Computed values

HSEsol gives W4Cu6S11 (P3m1) a net magnetic moment of 0.00 μB per atom.
r2SCAN meta-GGA gives La2Fe2Cl (P63/mmc) a net magnetic moment of 0.00 μB per atom.